Simulation summary

r²SCAN predicts that the (101) surface of Ir$_2$Sr$_3$C (space group C2/c) (terminated by Sr over Ir) has a surface energy per unit area of 0.75 J/m2. HSE06 gives the (010) surface of Ge$_2$TeSe (space group Pmc2$_1$) (terminated by GeTe over GeSe, from the bulk band edges) a conduction band minimum below the vacuum level of 4.25 eV. r2SCAN with HSE06 band edges gives a F$_\text{O}$ center in monoclinic wolframite NbScO$_4$ (4g site at (0.28, 0.39, 0.06), under growth conditions most favorable to the defect) a ΔE$_f$(q = +1) with the Fermi energy at the VBM of -3.43 eV, a ΔE$_f$(q = 0) with the Fermi energy at the VBM of 0.86 eV and a ΔE$_f$(q = -1) with the Fermi energy at the VBM of 5.66 eV. r²SCAN predicts that the (010) surface of BiCuPtS3 (space group P212121) (ending in BiCuPtS3 over BiCuPtS3) has an energy of the lowest unoccupied surface state below the CBM of 0.19 eV and a mean in-plane tensile surface stress of 1.2 N/m.